Q: What does RPBE//rev-vdW-DF2 give for the reaction Al(CH3CH(CH2)CH3)3* + TiF4* → Al(CH3CH(CH2)CH3)3F* + TiF3* on Al-terminated Al3Ti(110) (remark: this method puts whole depositions too far uphill)?
A: The reaction energy for separately adsorbed reactants and products is 0.09 eV.

Q: What does PBE0-D3(BJ) give for the gas-phase reaction Hf(iBu)(OMe)3 → Hf(OMe)3 + iBu?
A: The initial-state Hf-C bond length for the ligand that is lost is 2.235 Å, the cumulative Wiberg-Mayer bond order of the leaving ligand to the remaining fragment is 0.81, the inverse compliance constant of the breaking bond is 177 N/m, the sum of Bader atomic charges over the leaving ligand in the reactant is -0.56 e and the D_e to unrelaxed fragments is 354 kJ/mol.

Q: What does LAK on r²SCAN geometries give for an O atom (bonded to 1 In, 1 Ga and 2 Zn; 3.51 Å from the defect) at an O vacancy (charge +2; the missing O was bonded to 2 In and 1 Zn; nearest metals In at 2.1 Å, In at 2.4 Å, Zn at 2.7 Å, Ga at 3.1 Å and Zn at 3.4 Å) in amorphous multicomponent oxide with In, Ga and Zn cations in a mole ratio of 2:1:2 (remark: such values missed their lab check; a learned potential made the glass)?
A: The oxygen-17 quadrupolar coupling C_Q is -1.33 MHz.

Q: What does r²SCAN molecular dynamics give for one impact of a neutral 25 eV H atom on fluorinated (-111) facet of m-HfO2 carrying 18.3 F per nm² (incident along the normal, on a line that passes 1.14 Å from F 1.0 Å above the top and 1.30 Å from Hf 0.5 Å below the top, slab at 0 K) (remark: the slab is thin for this impact; one trajectory, not a mean)?
A: The final KE of the retained atoms (t = 105 fs) is 1.33 eV, the change in potential energy ΔU at the end of the trajectory, t = 105 fs is 1.43 eV and the heat carried away to the surrounding material via damping during the entire 105 fs simulation is 1.43 eV.

Q: What does r²SCAN+rVV10 give for the reaction AlEt3 → AlEt2* + Et* (AlEt3 = triethylaluminium) on bare W(110) slab (supercell area of 1.13 nm²) (remark: this method missed its lab check on barriers; a lower path may exist; a lower, reacted state exists; the saddle may be that of another motion)?
A: The activation energy from the adsorbed state is 0.02 eV.

Task: estimate the ωB97X-D3(BJ) result for the protolytic elimination of HF from ZrF4 + HCOOH to form Zr(HCOO)F3 in the gas phase.
Answer: Zr–O internuclear separation for the new bond in the first-listed product 2.18 Å, Zr–O Mayer bond order in the first product (new bond) 0.97, charge on Zr in the first product from Hirshfeld population analysis 0.96 e, H-F distance (new bond, second product) 0.93 Å and Mayer bond order between the newly bonded H and F atoms in the second product 0.97

Q: What does PBE0-D3(BJ)//ωB97X-D3(BJ) give for the gas-phase ion-pair formation e⁻ + In(NMe2)2 → In(NMe2)⁺ + NMe2⁻ + e⁻ (remark: not checked against measurements)?
A: The thermodynamic threshold (T = 0 K) is 6.94 eV.

Q: What does DFT (LDA) give for the nonpolar orthorhombic Pbcn polymorph of HfO2 at an Ti cation fraction of 18.8% (fully relaxed, single Hf26Ti6O64 SQS) (remark: not checked against measurements)?
A: The relative energy (polar Pca2_1 phase = 0) is 65.6 meV per formula unit.

Q: What does DFT-HSE06 give for C on O's site next to a vacancy of O in MgO (space group Fm-3m) (in the lowest form on its migration path) (remark: not checked against measurements)?
A: The V_rel (q = 0) is 9.8 Å^3.

Task: estimate the r²SCAN+rVV10//rev-vdW-DF2 result for the surface reaction CH3CH(CH3)NCCHN_ads → CH3C(CH3)NCCHN_ads + H_ads on CoSi(100), Co/Si termination (remark: not checked against measurements; the slab's lower magnetic state isn't used).
Answer: reaction energy for separately adsorbed reactants and products 0.49 eV

Q: What does DFT-HSE06 give for a Ge dangling bond (backed by three Ge) near the interface of Al2O3 on Ge(001) (0.7 Å into the Ge from interface 1, the upper (001) face of Ge against Al2O3, total charge 0, reaction: Ge-H → bare Ge + H in a nearby bond) (remark: one path at one site in one model; the bonds that change differ from those named; may include a change elsewhere in the stack; not checked against measurements)?
A: The reaction energy, ΔE is 0.87 eV.

Q: What does transition-state theory on r²SCAN+rVV10 give for one CO molecule in organosilicate glass (SiCOH) with one methyl group to three Si (modelled as Si30C10O55H30) (at one cell's bottleneck, centred 1.69 Å from the nearest atom of the undisturbed glass, closest contact O to H 2.41 Å) (remark: not checked against measurements; the glass is a bond-switching model; uncertain by an order of magnitude or more; a real film may be far more permeable)?
A: The decimal logarithm of the permeability P (mol m⁻¹ s⁻¹ Pa⁻¹) of that simulation cell in the dilute-gas limit at 25 °C is -21.9, the decimal logarithm of the permeability P (mol m⁻¹ s⁻¹ Pa⁻¹) of that simulation cell in the dilute-gas limit at 200 °C is -19.3 and the decimal logarithm of the permeability P (mol m⁻¹ s⁻¹ Pa⁻¹) of that simulation cell in the dilute-gas limit at 400 °C is -17.9.

Task: estimate the rev-vdW-DF2 result for CO2(a) → CO(a) + O(a) on the Mo(321) facet.
Answer: C-O separation at the saddle point for the dissociating bond 1.65 Å, magnitude of the TS imaginary frequency with the slab atoms held fixed 353 cm^-1, net Bader charge of the adsorbate at the transition state -1.59 e and ΔZPE‡ (forward) -0.04 eV

Q: What does r²SCAN with HSE06 band edges give for antimony at the zinc position in ordered inverse spinel Zn2SnO4 (space group No. 91) (at the 4c position, 4 × O at ⟨d⟩ = 1.99 Å, under the growth limit most favourable to the dopant (Δμ_Sb = 0 eV, Δμ_Zn = -0.92 eV, zero = pure element)) (remark: an unsure finite-size correction; not checked against measurements)?
A: The formation energy at the VBM for charge state +3 is -4.71 eV and the formation energy ΔE_f with the Fermi level at the center of the bandgap is 0.19 eV.

Q: What does ωB97M-V//ωB97X-D3(BJ) give for the gas-phase electron-impact dissociative ionization e + PdOCl → PdCl⁺ + O + 2e (remark: not checked against measurements; unsure, as CCSD(T) disagrees)?
A: The thermodynamic threshold (T = 0 K) is 12.00 eV.

Q: What does ωB97M-V//ωB97X-D3(BJ) give for gaseous MoMeF4 (name: tetrafluoro(methyl)molybdenum)?
A: The Mo-centred 4d character of the orbital holding the additional electron in the structurally relaxed anion is 75 %, the F-centred 2p character of the orbital holding the additional electron in the structurally relaxed anion is 18 %, the excess-electron MO fraction outside the free atoms' occupied AO shells (optimized anion) is 4 % and the RMS radius of the excess-electron orbital in the relaxed anion is 1.3 Å.